## defect complex of an oxygen vacancy and an added nitrogen atom near the a-SiO$_2$/a-InGaZnO$_4$ heterointerface, 2.2 Å into the amorphous InGaZnO4 from interface 1
r2SCAN meta-GGA results
remark: one site in one model; a metastable level in HSE06; the glass itself may hold the carrier; a nearby site is lower; a lower state of another sort isn't counted; includes a wider rearrangement of the stack; an unsure charge correction; the same calculation in HSE06 missed its lab check
(+4/+3) charge transition level above the a-InGaZnO$_4$ VBM: 0.94 eV